Relaxed structures from a DFT study of the gas-phase protolysis ZrCl3F + HF → ZrCl2F2 + HCl

They can include metastable forms and fragments. Learned potentials proposed many of the starting structures.

The reactants' complex (3 Cl, 2 F, 1 H and 1 Zr atoms, singlet), relaxed in ωB97X-D3(BJ):
7
pbc="F F F"
Zr -0.049 0.084 0.664
Cl -0.809 2.253 0.299
Cl -1.711 -1.544 0.71
Cl 2.035 -0.517 -0.318
F 0.476 0.155 2.462
F -0.41 -0.097 -1.78
H 0.467 -0.334 -2.037
